According to RPBE on rescaled rev-vdW-DF2 geometries, a ferromagnetic Co(0001) slab with one H-for-Co substitution 1.9 Å below the surface (including vacancy formation, with H sitting at the side of the vacancy) (remark: the same calculation in rev-vdW-DF2 missed its lab check on pure metals) has a substitution energy of H for Co, H from gaseous ½ H$_{2}$, Co returned to ferromagnetic solid Co of 1.88 eV and a segregation energy ΔE$_{seg}$ referenced to a like site 4.0 Å beneath the surface (negative values favour this site) of 0.03 eV.